Simulation summary

| compound | space group | case | method | remark | result | experiment |
|---|---|---|---|---|---|---|
| B2 RhBe | - | - | r²SCAN | - | crystal density 8.80 g/cm3; energy relative to competing phases -70 meV/atom; cohesive energy per atom 5.25 eV per atom; density of states at the Fermi level 0.62 per eV per atom | density = 9.036 g/cm³ (X-ray density) |
| Hf2VSi2 | P4/mbm, No. 127 | - | r²SCAN | - | calculated VBM–CBM gap 0.00 eV | - |
| Si | P-31m | - | r²SCAN | - | E_f 0.09 eV per atom | - |
| LaCoSi2 | Cmcm, No. 63 | - | r²SCAN | - | bulk elastic modulus 107 GPa | - |
| NdAl3C3 | R3m, No. 160 | - | r²SCAN+rVV10 | - | E_f -0.30 eV per atom | - |
| Rb3Pd9Ge4Si2 | Imma, No. 74 | - | r²SCAN, for its lowest face | - | specific surface energy 0.77 J m-2; work function Φ 2.51 eV | - |
| NdRhO3 | Pnma, No. 62 | - | HSE | 4f levels left out | calculated VBM–CBM gap 2.64 eV | - |
| Cs2VSe3 | C2/m, No. 12 | - | r²SCAN+rVV10 | - | bulk elastic modulus 18 GPa | - |
| Bi2Mo5O18(001) | C2, No. 5 | - | r²SCAN+rVV10 | - | semilocal ionisation potential IP = E_vac − E_V 9.21 eV; semilocal electron affinity χ = E_vac − E_C 6.62 eV | - |
| SmY3Ti4O14 | R-3m | - | r²SCANh | - | crystal density 5.36 g/cm3; energy relative to competing phases 10 meV/atom | - |
| Sr3MgCdAs2Se2 | R3m, No. 160 | - | an optimally tuned hybrid with spin-orbit coupling | - | calculated VBM–CBM gap 2.18 eV | - |
| LaTaNi2Si2 | P-6m2, No. 187 | - | r²SCAN | - | bulk elastic modulus 141 GPa | - |
| Ca5Au2Pb4 | Pbam | (100) surface | r²SCAN | - | electron work function 3.21 eV | - |
| Sr24MnNbW6N32(100) | P1, No. 1 | no spin | r²SCAN | may be polar | surface formation energy 0.74 J m-2 | - |
| LiNiAlBr6 | R3 | - | r²SCAN | the magnetic order is undecided | magnetization M 0.22 μ_B/atom | - |
| Mg8Al16O31 | R3m | - | r²SCAN | - | shear modulus G 104 GPa; Young's modulus of elasticity 264 GPa | - |
| LiMgZn12AlGeF32(131) | P1, No. 1 | - | r²SCAN+rVV10 | - | surface formation energy 0.70 J m-2 | - |
| CrFeCo3RhSi2 | Pmm2, No. 25 | - | r²SCAN | - | bulk elastic modulus 231 GPa | - |
| NaLiSiB3 | P63mc, No. 186 | - | r²SCAN | - | bulk elastic modulus 43 GPa | - |
| Zn2GaPN4 | P21 | (10-1) surface | r²SCAN | - | surface formation energy 1.46 J m-2 | - |
| LiBa15GdNi15O32 | P1, No. 1 | - | r²SCAN+U | - | magnetization M 0.00 μ_B/atom | - |
| Sc2Ru | I4/mmm | - | r²SCAN | - | V/N 19.8 Å³ per atom | - |
| GeSi4Cl2 | P-3m1, No. 164 | - | r²SCAN+D4 | - | E_f -0.46 eV per atom | - |
| Sr2Nb2SiO7 | Pca21 | - | r²SCAN | - | V/N 13.5 Å³ per atom | - |
| Tl2HfO3 | Pnma, No. 62 | - | r²SCAN+rVV10 | - | E_f -2.18 eV per atom | - |
| NaLi4Mg4Zn5BeAl5Te20(122) | I-4, No. 82 | - | r²SCAN | may be polar | surface formation energy 0.42 J m-2 | - |
| Pd2GeSi | P21/m | (011) surface, slab: large | RPBE | - | H adsorption energy (RPBE) -0.46 eV; CO adsorption energy using the revised PBE functional of Hammer, Hansen and Nørskov -0.41 eV; difference in adsorption energy (H minus CO) calculated with the RPBE functional -0.05 eV | - |
| CsSc3Os2Sn | I4/mmm, No. 139 | - | r²SCAN | the magnetic order is undecided | largest local moment 0.10 μB; net magnetization 0.02 T; Fermi-level spin polarization magnitude 38 % | - |
| Ni17CuSn4Se4 | P4mm, No. 99 | - | r²SCAN | - | V/N 13.6 Å³ per atom | - |
| MnNbO5 | P4/n | - | r²SCAN+rVV10 | - | crystal density 4.35 g/cm3; energy relative to competing phases 193 meV/atom; cohesive energy per atom 5.66 eV per atom | - |
| Sn7Te8(101) | P4/mmm, No. 123 | - | r²SCAN+rVV10 | - | electron work function 4.64 eV | - |
| Ni6Ir15Pt4Ga2 | C2/m | - | r²SCAN | the magnetic order is undecided | magnetization M 0.16 μ_B/atom | - |